First-principles data

formula & symmetry & system & functional & remark & highest optical phonon frequency at Γ [1/cm] \\
\hline
zinc blende SiSn & - & - & PET-OMat-S (machine-learned potential) & without LO-TO splitting & 337 \\
Ga₃AlAs₄ & Cm & (001) biaxial strain, ε = -1% & PBEsol & without LO-TO splitting & 365 \\
Fe₉Pt₂Pd & P4/mmm & - & EAM (force field) & without LO-TO splitting & 262 \\
MgZn3S4 & P3m1 & +1.5% biaxial strain in the (0001) plane, other dimensions held & PBEsol & without LO-TO splitting & 375 \\